rev-vdW-DF2 run on reaction 3 Mo(s) + SiH4(g) → Mo3Si(s) + 2 H2(g) (remark: not checked against measurements) finished: ZPE-uncorrected reaction energy (electronic energies only) = -1.44 eV, reaction Gibbs energy at 200 °C with all gaseous species at partial pressures of 1 bar = -1.94 eV, reaction Gibbs energy at 300 °C with all gaseous species at partial pressures of 1 bar = -2.03 eV, reaction Gibbs energy at 400 °C with all gaseous species at partial pressures of 1 bar = -2.13 eV
rev-vdW-DF2 run on reaction Ta(N(CH3)2)5(g) + 2 SiHCl3(g) → TaSi2(s) + 5 HCN(g) + 1/2 H2(g) + 5 CH4(g) + 6 HCl(g) (remark: this method missed its lab check, putting depositions too far uphill) finished: ZPE-uncorrected reaction energy (electronic energies only) = 10.59 eV, reaction Gibbs energy at 200 °C with all gaseous species at partial pressures of 1 bar = -0.09 eV, reaction Gibbs energy at 300 °C with all gaseous species at partial pressures of 1 bar = -2.03 eV, reaction Gibbs energy at 400 °C with all gaseous species at partial pressures of 1 bar = -3.97 eV
optB88-vdW//rev-vdW-DF2 run on reaction 5/8 Mo3Si(s) + Si2Cl6(g) → 3/8 Mo5Si3(s) + 3/2 SiCl4(g) (remark: not checked against measurements) finished: ZPE-uncorrected reaction energy (electronic energies only) = -0.35 eV, reaction Gibbs energy at 200 °C with all gaseous species at partial pressures of 1 bar = -0.62 eV, reaction Gibbs energy at 300 °C with all gaseous species at partial pressures of 1 bar = -0.67 eV, reaction Gibbs energy at 400 °C with all gaseous species at partial pressures of 1 bar = -0.72 eV
RPBE//rev-vdW-DF2 run on reaction of RhF6 gas with 3 Al(CH3)3 gas to form solid rhodium, 3 Al(CH3)F2(g) and 6 CH3(g) (remark: this method missed its lab check, putting depositions too far uphill) finished: ZPE-uncorrected reaction energy (electronic energies only) = -5.07 eV, reaction Gibbs energy at 200 °C with all gaseous species at partial pressures of 1 bar = -9.04 eV, reaction Gibbs energy at 300 °C with all gaseous species at partial pressures of 1 bar = -9.76 eV, reaction Gibbs energy at 400 °C with all gaseous species at partial pressures of 1 bar = -10.46 eV